Simulation summary

compound	case	theory	remark	d(Si–H) [Å]	d(Si–I) [Å]	adsorbate–substrate bond distance d(Si–N) [Å]	height z (z = 0 at the top heavy atom of the adsorbate-free surface) [Å]
(0001) surface of β-Si₃N₄ with NH₂ and NH coverages of 6.0 and 6.0 nm⁻²	Si atom (in H2ISi; bonded to 2 H and I, and to N of the surface) of the adsorbed product of the step N-H* + SiH2I2 → N-SiH2I* + HI, adsorbate coverage of 0.67 per nm²	r2SCAN+rVV10	the product may have lower forms	1.48	2.50	1.68	1.6